Calculations on oxygen vacancy (V_O) close to the interface between amorphous Y2O3 and amorphous SiO2 (distance to interface 1 = 2.7 Å, in a-Y2O3, Y coordination number 4) with DFT-HSE06 (remark: one site in one model; a metastable level; a nearby site is lower; a lower state of another sort isn't counted; this method missed its lab check) yield a (+1/0) charge transition level above the a-Y2O3 VBM of 3.57 eV, a separation between the amorphous Y2O3 conduction-band edge and the +1/0 trap level, EC − Et of 1.58 eV, a (+1/0) charge transition level above the a-SiO2 VBM of 5.09 eV and a separation between the amorphous SiO2 conduction-band edge and the +1/0 trap level, EC − Et of 2.38 eV.